DFT results

Task: estimate the r2SCAN result for orthorhombic cesium triborate (space group P212121, #19).
Answer: G-modulus 17 GPa and E 42 GPa

Q: What does HSE06 give for CTe8S7O32 (space group P1)?
A: The calculated band gap is 4.41 eV.

Q: What does r2SCAN+rVV10 give for KCr3S5 (space group C2/m)?
A: The calculated density is 3.49 g/cm³, the ΔE vs. competing phases is -9 meV atom⁻¹ and the crystal binding energy relative to isolated atoms is 4.26 eV atom⁻¹.

Q: What does vdW-DF-cx give for rhombohedral Bi2Te3 (space group R-3m)?
A: The vacuum level offset ΔE_vac between the two sides of an isolated layer is 0.00 eV.

Task: estimate the r2SCAN result for a monoclinic Cd7Hg8BiO16(120) slab (space group C2/m, #12).
Answer: vacuum work function 3.64 eV

Task: estimate the r2SCAN+rVV10 result for cubic cesium calcium chloride.
Answer: net magnetization 0.00 μ_B/atom

Task: estimate the r2SCAN result for a rhombohedral InGd3O6(21-34) slab (space group R-3, #148).
Answer: ionisation energy 4.67 eV

Task: estimate the the study of doping limits (r2SCAN, against HSE06's band edges) result for Li2BaSnTe4 (space group I-42m).
Answer: n-type dopability limit below the conduction-band minimum (CBM) -0.036 eV and p-type dopability limit above the valence band edge -0.05 eV

Q: What does r2SCAN give for antiperovskite InMn3N (space group Pm-3m, #221)?
A: The compression modulus is 102 GPa.

Task: estimate the r2SCAN result for CaLaMnNbO6 (space group Pc).
Answer: ΔHf -3.10 eV atom⁻¹

Task: estimate the DD-RSH-CAM with spin-orbit coupling result for wurtz-stannite CdAg2GeS4.
Answer: calculated Eg^dir − Eg (DD-RSH-CAM) 0.00 eV

Q: What does r2SCAN give for orthorhombic ScBiO4 (space group Cmmm, #65)?
A: The r2SCAN-calculated ε_inf is 5.41.

Task: estimate the r2SCAN result for tetragonal Co4ZrLuB4 (space group P4/mmm, #123).
Answer: G-modulus 144 GPa and E 340 GPa

Q: What does r2SCAN give for trigonal Mg32Bi15SbO72 (space group P3, #143)?
A: The calculated density is 6.28 g/cm³, the ΔE vs. competing phases is 1 meV atom⁻¹ and the crystal binding energy relative to isolated atoms is 4.52 eV atom⁻¹.

Q: What does r2SCAN+rVV10 give for rhombohedral Al4CdSb4S (space group R3m, #160)?
A: The ΔHf is -0.36 eV atom⁻¹.

Q: What does r2SCAN give for a monoclinic Mo5Nb2Ti5(101) slab (space group C2/m, #12)?
A: The surface formation energy is 2.44 J/m².

Q: What does r2SCAN give for Ru4Ir5 (space group I4/mmm)?
A: The compression modulus is 363 GPa.

Task: estimate the r2SCAN result for a silver interstitial defect (Ag_i) in monoclinic SnTi3O8 (space group P2, #3).
Answer: M_tot(host cell + one Ag atom) − M_tot(host cell) 1 Bohr magnetons

Task: estimate the r2SCAN+U result for triclinic Mo7Ca8Ba8PoF56 (space group P1, #1).
Answer: ΔHf -3.60 eV atom⁻¹

Task: estimate the RPBE result for a Th6Mn23-type Fe23Y6(100) slab (space group Fm-3m, #225).
Answer: ΔE_O (RPBE) -2.682 eV

Task: estimate the r2SCAN result for hexagonal Al3Cu2NiEr3 (space group P-62m, #189) (remark: 4f levels left out).
Answer: calculated band gap 0.00 eV

Q: What does r2SCAN give for trigonal MgGeTeO6 (space group P-31c, #163)?
A: The ΔHf is -1.81 eV atom⁻¹.

Q: What does HSE06 give for NaIn3As2Se2 (space group P-4m2)?
A: The calculated Eg (direct) is 1.07 eV.

Q: What does r2SCAN give for the (001) surface of Y4ZrN5 (space group I4/m)?
A: The molecular H2 adsorption energy (DFT, r2SCAN) is -0.11 eV.

Task: estimate the PET-MAD, on structures that it relaxed and DFT didn't result for a CrB-type tungsten monoboride(111) slab (remark: on (111), C next to B and W, O to W).
Answer: energy barrier for dissociating gaseous CO on the surface from a machine learning force field (MLFF), with structures optimised by the same model 0.07 eV, CO dissociation barrier from the adsorbed state, with energies and relaxed structures from a machine-learned interatomic potential 1.75 eV, ETS for CO dissociation (relaxed and evaluated with an ML potential) 0.07 eV and MLIP energy of adjacent coadsorbed CO fragments (MLIP-relaxed structures) -1.27 eV

Q: What does r2SCAN, under hydrostatic pressure give for orthorhombic tantalum(V) nitride (space group Cmcm, #63)?
A: The hydrostatic bulk modulus is 259 GPa.

Task: estimate the r2SCAN+rVV10 result for rhombohedral GaCd3SbTe3 (space group R3m, #160).
Answer: compression modulus 44 GPa

Q: What does r2SCAN+rVV10 give for a neutral gallium monovacancy (V_Ga) in monoclinic Ga5CuSe8 (space group C2, #5)?
A: The vacancy-induced change in total magnetic moment is 0.00 Bohr magnetons.

Q: What does r2SCAN+rVV10 give for a monoclinic TaS5(012) slab (space group P21/m, #11)?
A: The vacuum work function is 4.90 eV.

Q: What does r2SCAN give for hexagonal SnPtHo (space group P-62m, #189)?
A: The calculated density is 12.42 g/cm³, the ΔE vs. competing phases is -151 meV atom⁻¹ and the DOS at EF is 0.29 per eV per atom.

Task: estimate the HSE06 result for wurtzite MgSe (space group P63mc).
Answer: calculated Eg (direct) 3.65 eV and bandgap calculated with spin–orbit coupling (SOC) 3.54 eV
Measurements on MgSe (zinc blende, F-43m) find a band gap of 4.05 eV (300 K). Measurements on MgSe (zincblende, F-43m) find a band gap of 4.0 eV.

Task: estimate the r2SCAN result for a monoclinic Zr4ScN4(31-2) slab (space group C2/m, #12).
Answer: vacuum work function 2.73 eV